Calculated properties

Q: What does DFT-r2SCAN give for Au$_3$RuLa$_4$ (Pm, monoclinic)?
A: The average atomic basin volume of lanthanum from Bader analysis is 23.7 Å^3, the average atomic basin volume of ruthenium from Bader analysis is 28.0 Å^3 and the average atomic basin volume of gold from Bader analysis is 30.6 Å^3.

Q: What does DFT-r2SCAN give for InTiZr$_2$O (P4/mmm, tetragonal)?
A: The average atomic basin volume of zirconium from Bader analysis is 17.0 Å^3, the average atomic basin volume of titanium from Bader analysis is 13.8 Å^3, the average atomic basin volume of indium from Bader analysis is 27.2 Å^3 and the average atomic basin volume of oxygen from Bader analysis is 10.2 Å^3.

Task: estimate the DFT-r2SCAN result for Ni3Pt (Pmmm).
Answer: average atomic basin volume of nickel from Bader analysis 10.5 Å^3 and average atomic basin volume of platinum from Bader analysis 16.2 Å^3

Task: estimate the r2SCAN+U result for Co$_4$LuBaO$_7$ (Cc, monoclinic).
Answer: average atomic basin volume of barium from Bader analysis 24.2 Å^3, average atomic basin volume of lutetium from Bader analysis 11.8 Å^3, average atomic basin volume of cobalt from Bader analysis 10.5 Å^3 and average atomic basin volume of oxygen from Bader analysis 13.7 Å^3

Task: estimate the r2SCAN+rVV10 result for Bi2ZnO4 (C2/m).
Answer: average atomic basin volume of bismuth from Bader analysis 19.7 Å^3, average atomic basin volume of zinc from Bader analysis 9.2 Å^3 and average atomic basin volume of oxygen from Bader analysis 13.7 Å^3

Q: What does r2SCAN+rVV10 give for Sr4BiAt5 (C2/m)?
A: The average atomic basin volume of strontium from Bader analysis is 21.5 Å^3, the average atomic basin volume of bismuth from Bader analysis is 59.2 Å^3 and the average atomic basin volume of astatine from Bader analysis is 61.7 Å^3.

Q: What does DFT-r2SCAN give for NiCoNb (Cmcm, orthorhombic)?
A: The average atomic basin volume of niobium from Bader analysis is 13.3 Å^3, the average atomic basin volume of cobalt from Bader analysis is 13.1 Å^3 and the average atomic basin volume of nickel from Bader analysis is 12.7 Å^3.

Task: estimate the DFT-r2SCAN result for GaNi$_6$Ge (P4/mmm, tetragonal).
Answer: average atomic basin volume of nickel from Bader analysis 10.9 Å^3, average atomic basin volume of gallium from Bader analysis 10.9 Å^3 and average atomic basin volume of germanium from Bader analysis 12.3 Å^3

Q: What does DFT-r2SCAN give for Y3AgIn3 (C2/m)?
A: The average atomic basin volume of yttrium from Bader analysis is 18.7 Å^3, the average atomic basin volume of silver from Bader analysis is 26.7 Å^3 and the average atomic basin volume of indium from Bader analysis is 34.0 Å^3.

Task: estimate the DFT-r2SCAN result for Fr$_2$HfB$_2$O$_6$ (R$\bar{3}$m, rhombohedral).
Answer: average atomic basin volume of francium from Bader analysis 41.5 Å^3, average atomic basin volume of hafnium from Bader analysis 9.9 Å^3, average atomic basin volume of boron from Bader analysis 1.7 Å^3 and average atomic basin volume of oxygen from Bader analysis 16.4 Å^3

Q: What does r2SCAN+rVV10 give for Ra$_2$Cs$_2$O$_3$ (P2$_1$/c, monoclinic)?
A: The average atomic basin volume of cesium from Bader analysis is 37.4 Å^3, the average atomic basin volume of radium from Bader analysis is 32.5 Å^3 and the average atomic basin volume of oxygen from Bader analysis is 20.2 Å^3.

Task: estimate the DFT-r2SCAN result for GaIn$_2$Sr$_3$Ba$_3$ (P$\bar{6}$2m, hexagonal).
Answer: average atomic basin volume of barium from Bader analysis 36.0 Å^3, average atomic basin volume of strontium from Bader analysis 27.7 Å^3, average atomic basin volume of indium from Bader analysis 66.8 Å^3 and average atomic basin volume of gallium from Bader analysis 53.4 Å^3